First-principles data

When TaMoS4 [Pm] is calculated with r²SCAN with spin-orbit coupling, the mean spin-splitting energy ⟨ΔE⟩ at EF (r²SCAN) is 125 meV.
When CsRh2As2 [I4/mmm] (wavelength: 633, thickness: 10) is calculated with r²SCAN+rVV10, the chroma in the L*a*b* color space is 5, the solar absorption efficiency of a flat surface is 62 %, the luminous transmittance in daylight (10 nm film) is 34 %, the hyperbolic bandwidth is 0.08 eV and the reflectance contrast between polarisations at 633 nm is 7 points.